Within r²SCAN, Ga₄In₃MgSr₂ (P4̄m2) is found to have an ε″ (interband, 0.5 eV) of 42, an ε″ (interband, 0.75 eV) of 24, an ε″ (interband, 1 eV) of 19, an ε″ (interband, 1.25 eV) of 23, an ε″ (interband, 1.5 eV) of 27 and an ε″ (interband, 2 eV) of 30.
Within r²SCAN, InScSn (P2₁/c) is found to have a Fermi-level DOS projected onto Sc 3d orbitals (per eV per Sc atom) of 0.52, a Fermi-level DOS projected onto In 5s orbitals (per eV per In atom) of 0.047, a Fermi-level DOS projected onto In 5p orbitals (per eV per In atom) of 0.22, a Fermi-level DOS projected onto Sn 5s orbitals (per eV per Sn atom) of 0.028 and a Fermi-level DOS projected onto Sn 5p orbitals (per eV per Sn atom) of 0.23.
Ba₃Pd₄Sb₄ (C2/m) was studied in r2SCAN+rVV10, where its reflectance at 450 nm equals 31 %, its reflectance at 550 nm equals 41 %, its reflectance at 633 nm equals 42 % and its reflectance at 650 nm equals 43 %.
Co₃DyGa₂ (P6/mmm) was studied in r²SCAN, where its 5d orbital population per Dy atom (occupied states) equals 2.2, its occupied Dy 5d band center relative to the Fermi level equals -2.80 eV, its 3d orbital population per Co atom (occupied states) equals 7.8, its occupied Co 3d band center relative to the Fermi level equals -2.36 eV, its 4s orbital population per Ga atom (occupied states) equals 1.1 and its occupied Ga 4s band center relative to the Fermi level equals -7.35 eV.
Ca₂PRh (R3m) was studied in r2SCAN+rVV10, where its ε″ (interband, 0.5 eV) equals 27, its ε″ (interband, 0.75 eV) equals 41, its ε″ (interband, 1 eV) equals 26, its ε″ (interband, 1.25 eV) equals 16, its ε″ (interband, 1.5 eV) equals 5.2 and its ε″ (interband, 2 eV) equals 4.4.
K₂Pa₂Te₅ (Cmce) was studied in r2SCAN+rVV10, where its hole effective mass along the b axis equals 2.4 m0 and its c-axis hole effective mass equals 4.0 m0.
Within r²SCAN, calcium metatantalate (C2/m) is found to have a 5d orbital population per Ta atom (occupied states) of 2.4, an occupied Ta 5d band centre relative to the VBM of -3.22 eV, a 2p orbital population per O atom (occupied states) of 4.9 and an occupied O 2p band centre relative to the VBM of -1.94 eV.
Pd₈Sb₂Zn (C2/m) was studied in r²SCAN, where its average interband dielectric loss factor ε″ over the 800–2500 nm band equals 37.
Within r2SCAN with spin–orbit coupling, CsYSnI6 (P312) is found to have a valence-band spin-splitting energy of 120 meV and a spin splitting ΔCB of 150 meV.
Within r²SCAN, CuPdZn (I4mm) is found to have an E_f of -0.3 eV/atom.
La₂Se₄Y₃ (Immm) was studied in r2SCAN+rVV10, where its saturation magnetic polarisation Js equals 0.054 T and its spin polarization at EF equals 3 %.
Within r²SCAN, Mg₄PtZn₃ (P4/mmm) is found to have a Bader partial charge averaged over Mg sites of 1.57 e, a Bader partial charge averaged over Pt sites of -2.08 e and a Bader partial charge averaged over Zn sites of -1.40 e.
Within r2SCAN+rVV10, TlInCl4 (I41/amd) is found to have a shortest In–Cl bond length of 2.37 angstrom and a shortest Tl–Cl bond length of 3.18 angstrom.
Ge₄NbV (C2/m) was studied in r²SCAN, where its shortest V–Ge bond length equals 2.68 angstrom and its shortest Nb–Ge bond length equals 2.75 angstrom.
HfN₆Np₃Zr₂ (C2/m) was studied in r²SCAN, where its Fermi-level DOS projected onto Np 6d orbitals (per eV per Np atom) equals 0.26, its Fermi-level DOS projected onto Np 5f orbitals (per eV per Np atom) equals 1.04, its Fermi-level DOS projected onto Hf 5d orbitals (per eV per Hf atom) equals 0.25, its Fermi-level DOS projected onto Zr 4d orbitals (per eV per Zr atom) equals 0.28 and its Fermi-level DOS projected onto N 2p orbitals (per eV per N atom) equals 0.054.
Within r²SCAN, Ca₃Ga₉Zn₂ (Immm) is found to have a main component Vzz of the EFG tensor at Zn of 1.33 ×10²¹ V/m², a ηQ(Zn) of 0.24, a Zn NQCC (absolute value) of 3.92 MHz and a highest NQR transition frequency for Zn of 1.16 MHz.